Simulation summary

Task: estimate the transition-state theory on r2SCAN+rVV10 result for the etch step (*O)2SiF2 + CH3F(g) → (*O)SiF3 + *OCH3 (CH3F breaking the Si-O back bond; once the site has reacted with 1 HF) on low-cristobalite SiO$_{2}$(101) surface with 4.9 F per 100 Å² (1.63 nm² cell) (remark: this method missed its lab check on barriers).
Answer: log10 of the elementary-step rate per free surface site in s⁻¹ from the gas at p = 1 Torr and T = 25 °C -37.0, log10 of the elementary-step rate per free surface site in s⁻¹ from the gas at p = 1 Torr and T = 250 °C -20.3, log10 of the elementary-step rate per free surface site in s⁻¹ from the gas at p = 1 Torr and T = 600 °C -11.2, log10 of the rate constant in s⁻¹ for passage from the adsorbed state through the TS at 25 °C -31.9, log10 of the rate constant in s⁻¹ for passage from the adsorbed state through the TS at 250 °C -13.5 and log10 of the rate constant in s⁻¹ for passage from the adsorbed state through the TS at 600 °C -3.7

Task: estimate the rev-vdW-DF2//r2SCAN+rVV10 result for the reaction Cl* + H* → HCl(g) (recombinative desorption) at two bonded surface atoms (Si-Cl and Ge-H) on otherwise hydrogen-terminated Si(110) surface (1.25 nm² cell) (remark: r2SCAN+rVV10 missed its lab check on barriers).
Answer: activation energy 2.18 eV, reverse activation energy from the adsorbed products 0.07 eV and maximum uphill energy along the full pathway through desorption, from any state to any later one 2.36 eV

Task: estimate the DFT-HSE06 result for substitutional oxygen on the nitrogen site ($\mathrm{O_{N}}$) in h-boron nitride (at the measured lattice, charge 0, spin 1/2, about Cs symmetry, nucleus: B with 2 N at 1.47 Å and 1 O at 1.61 Å, with the most spin) (remark: in a test radical the isotropic part was over 25% off the all-electron value).
Answer: smallest-magnitude ¹¹B A-tensor principal component 306 MHz, intermediate-magnitude principal value of A(¹¹B) 307 MHz, largest-magnitude principal value of the ¹¹B hyperfine tensor 415 MHz and core-polarization correction to the ¹¹B Fermi-contact hyperfine coupling -41.6 MHz

Task: estimate the ωB97M-V without VV10//ωB97X-D3(BJ) result for gaseous Zr(SiCl3)Cl3 (name: trichloro(trichlorosilyl)zirconium).
Answer: dipole moment 2.13 D

Task: estimate the r2SCAN + Boltzmann transport result for CaF2-type nickel disilicide (remark: this method missed its lab check).
Answer: carrier mean free path of the electrons at 295 K, as the ρλ product over the electron-phonon resistivity 12.1 nm and electronic mean free path at 295 K, weighted by contribution to the current 14.3 nm

Task: estimate the scalar-relativistic Hartree-Fock result for the isolated neutral N–Hg diatomic system (lowest electronic state found, relative to the separate atoms) (remark: not checked against measurements).
Answer: interaction energy at a separation of 0.5 Å 885.2 eV, interaction energy at a separation of 0.6 Å 491.4 eV, interaction energy at a separation of 0.7 Å 281.1 eV, interaction energy at a separation of 0.8 Å 167.1 eV, interaction energy at a separation of 0.9 Å 103.0 eV and interaction energy at a separation of 1 Å 65.19 eV

Q: What does r2SCAN+rVV10 give for the reaction [C5H14NSi]* + Ru(EtCp)2 → EtCp* + [C5H14NSi]Ru(EtCp)* (Ru(EtCp)2 = bis(ethylcyclopentadienyl)ruthenium) at a full inhibitor layer of (dimethylamino)trimethylsilane (bound by SiMe3(NMe2) → SiC5H14N* + ½ H2; 2.0 per nm²) on bare W(110) slab (1.48 nm² cell) (remark: not checked against measurements; from a constrained structure, not a true saddle)?
A: The energy of the transition state with respect to the separated reactants is 4.76 eV and the reaction barrier from the adsorbed state is 5.42 eV.

Task: estimate the RPBE on PBEsol geometries result for substitutional Cu on the Mo site at the 1/2⟨111⟩ 71° mixed dislocation in cubic Mo (molybdenum) (space group No. 229) (Burgers vector 1/2⟨111⟩, line along ⟨111⟩, glide plane (110), one defect per 8.1 Å of line) (remark: the same calculation in r2SCAN missed its lab check in other metals).
Answer: segregation energy to the dislocation, sign chosen so that positive means attraction 0.93 eV

Q: What does r2SCAN-D4/SMD//B3LYP-D4 with no outer waters give for the aqueous conversion of [MoCl(OH)5]²⁻ (octahedral, triplet) to [MoOCl(OH)3]²⁻ (trigonal bipyramidal, triplet) (balanced by liquid water) (remark: not checked against measurements)?
A: The standard Gibbs free energy change at 25 °C is 18.8 kJ mol⁻¹.

Task: estimate the r2SCAN + SOC + Boltzmann transport result for CaCu5-type SrCu$_{5}$ (space group No. 191) (remark: the same calculation in r2SCAN missed its lab check).
Answer: EMFP at 295 K, ∥ a (ρλ product / phonon-limited resistivity) 10.4 nm, phonon-limited electron mean free path at 295 K along the c axis, calculated as ρλ divided by the phonon-limited resistivity 10.4 nm, current-weighted electron mean free path along the a axis at 295 K 12.8 nm and current-weighted electron mean free path along the c axis at 295 K 11.1 nm

Q: What does LAK on r2SCAN geometries give for an O atom (bonded to 2 In and 2 Ga; 3.65 Å from the defect) at interstitial H (charge +1; as a hydroxyl; nearest metals In at 2.5 Å, In at 2.6 Å, Ga at 2.6 Å, In at 2.6 Å and In at 2.7 Å) in In-Ga-O in the amorphous phase (In:Ga at. ratio 2:1) (remark: such values missed their lab check; a learned potential made the glass)?
A: The oxygen-17 quadrupolar coupling C_Q is 2.44 MHz.

Q: What does DFT-r2SCAN give for a Ga atom (bonded to 6 O; 3.86 Å from the defect) at interstitial H (charge -1; as a hydroxyl; nearest metals Ga at 2.4 Å, Zn at 2.5 Å, Zn at 2.5 Å, Ga at 2.8 Å and In at 3.0 Å) in a-In–Ga–Zn–O with cation ratio In:Ga:Zn = 1:4:1 (remark: such values missed their lab check; a learned potential made the glass; it may ionize in a larger cell; metals trap two of the electrons, and in HSE06 such forms are almost never as stable as charge +1)?
A: The ⁷¹Ga quadrupolar coupling constant C_Q is -7.6 MHz and the EFG asymmetry parameter η is 0.67.

Q: What does LAK give for LaMgSi2 (space group I41/amd) (r2SCAN structure)?
A: The areal ballistic conductance for transport normal to the (001) plane is 0.129 ×10¹⁵ S/m², the areal ballistic conductance for transport normal to the (100) plane is 0.248 ×10¹⁵ S/m², the areal ballistic conductance for transport normal to the (110) plane is 0.249 ×10¹⁵ S/m², the areal ballistic conductance for transport normal to the (101) plane is 0.248 ×10¹⁵ S/m² and the areal ballistic conductance for transport normal to the (111) plane is 0.249 ×10¹⁵ S/m².

Q: What does HSE06 ΔSCF on r2SCAN+rVV10 geometries give for an F atom (bonded to C; one of 2 alike) of gaseous difluoromethane (CH2F2) (isolated molecule)?
A: The F 1s core ionization energy (vacuum-level reference, calibrated using one measured peak) is 693.70 eV and the E$_{B}$(F 1s) − E$_{B}$(F 1s, F bonded to H in HF gas) is -0.61 eV.

Task: estimate the DFT-r2SCAN result for orthorhombic SrPdIn$_{2}$ (space group No. 63) (r2SCAN structure, axes a < c < b).
Answer: average Fermi velocity 7.22 ×10⁵ m/s

Task: estimate the RPBE//rev-vdW-DF2 result for cyclo[C(C(CH2)2)CH(O)CHC(CH2)CHCH] adsorbed on Ru(0001) (remark: the same calculation in rev-vdW-DF2 missed its lab check).
Answer: ΔE$_{f}$ (vs. CH$_{4}$(g), H$_{2}$O(g), H$_{2}$(g)) 11.62 eV

Task: estimate the HSE06 on r2SCAN geometries result for an O atom (bonded to 2 In and 2 Zn; 3.90 Å from the defect) at an O vacancy (charge 0; the missing O was bonded to 1 In and 3 Zn; nearest metals In at 1.7 Å, Zn at 2.0 Å, Zn at 2.3 Å, Zn at 2.5 Å and Zn at 3.4 Å) in a-In–Ga–Zn–O with cation ratio In:Ga:Zn = 3:1:2 (remark: such values missed their lab check; a learned potential made the glass; it may ionize in a larger cell).
Answer: oxygen-17 quadrupolar coupling C_Q 3.26 MHz

Task: estimate the DFT-HSE06 result for V_O with added F near the a-HfO$_{2}$/a-In$_{2}$O$_{3}$ interface (2.4 Å into the amorphous In2O3 from interface 1) (remark: one site in one model).
Answer: total spin magnetic moment (q = +1) 0.00 Bohr magnetons, length of the shortest bond formed by the F atom, with In, charge state +1 2.228 Å and partial charge of the fluorine atom from intrinsic atomic orbitals, charge state +1 -0.50 e

Q: What does rev-vdW-DF2//r2SCAN+rVV10 give for the reaction HfCl4 → HfCl3* + Cl* at a full inhibitor layer of butanethiol (bound by BuSH + OH* → C4H9S* + H2O; 5.7 per nm²) on (0001) surface of wurtzite CoO bearing 5.7 bridging OH groups per square nanometre, representing cobalt native oxide (1.40 nm² cell) (remark: not checked against measurements; a structure isn't fully relaxed; from a constrained structure, not a true saddle; this method nearly closes the oxide's gap)?
A: The energy of the transition state with respect to the separated reactants is 2.98 eV, the reaction barrier from the adsorbed state is 3.25 eV and the transition-state energy difference between the inhibited and uninhibited surfaces (inhibited − uninhibited, each at its best site) is 5.32 eV.

Task: estimate the rev-vdW-DF2 result for the reaction WOCl4(g) + 2 SiCl4(g) + 7 H2(g) → WSi2(s) + 12 HCl(g) + H2O(g) (remark: this method missed its lab check, putting depositions too far uphill).
Answer: electronic energy of reaction 6.29 eV, thermodynamic driving force as ΔG of reaction at 200 °C, each gas at 1 bar 4.10 eV, thermodynamic driving force as ΔG of reaction at 300 °C, each gas at 1 bar 3.60 eV and thermodynamic driving force as ΔG of reaction at 400 °C, each gas at 1 bar 3.11 eV

Task: estimate the PBEsol on rescaled r2SCAN geometries (VASP) result for Sc_Al at the (111) APB in cubic Al$_{3}$Sc (scandium trialuminide) (space group No. 221) (with a shift of 1/2[1-10]) (remark: not checked against measurements).
Answer: segregation energy at the site closest to the fault plane (negative = bound) -0.242 eV and E$_{seg}$ at the most stable site near the fault, negative for binding -1.279 eV

Q: What does r2SCAN+rVV10 give for a slab model of the orthorhombic Pca21 ZrO$_{2}$ (111) surface (free-standing, 4 cation layers) (polar axis c, with 1 × (OH⁻ added on the positive face and H⁺ added on the negative face) per 46 Å² cell) (remark: not checked against measurements)?
A: The average Bader charge per cation in cation layer 1 from the P+ surface is 2.66 e, the average Bader charge per cation in cation layer 2 from the P+ surface is 2.68 e, the average Bader charge per cation in cation layer 3 from the P+ surface is 2.69 e and the average Bader charge per cation in cation layer 4 from the P+ surface is 2.66 e.

Q: What does transition-state theory on RPBE//r2SCAN+rVV10 give for the reaction CH3* + H* → CH2* + H2(g) (elimination from an adsorbed fragment; the group's H leaves with the other site's H) at two neighbouring top atoms (Ga-CH3 and Ga-H) on otherwise H-terminated GaN(0001) (H on three top atoms in four, 1.05 nm² cell) (remark: not checked against measurements)?
A: The base-10 logarithm of the barrier-crossing rate constant in s⁻¹ at 700 °C is -0.3, the base-10 logarithm of the barrier-crossing rate constant in s⁻¹ at 900 °C is 1.8 and the base-10 logarithm of the barrier-crossing rate constant in s⁻¹ at 1100 °C is 3.2.

Task: estimate the PBEsol ΔSCF on HSE06 geometries result for an Al atom (bonded to 4 O at 1.74 to 1.88 Å; 2.7 Å from the defect's centre; 5.0 Å into the amorphous Al2O3 from the interface) at an O vacancy with added N (charge +1; 5.2 Å into the amorphous Al2O3 from the interface) in a stack of amorphous Al$_{2}$O$_{3}$/amorphous In$_{3}$GaZn$_{2}$O$_{8}$ heterostructure (remark: atoms' shifts narrowly missed their lab check; one small model of the interface; includes a wider rearrangement of the stack; the frozen core made Al's shifts 12% off in test molecules).
Answer: Al 2p CLS vs. the same atom with the defect absent 0.47 eV, initial-state contribution to the Al 2p core-level shift relative to the same atom without the defect 0.45 eV and final-state relaxation contribution to the Al 2p BE shift vs. the same atom with no defect 0.02 eV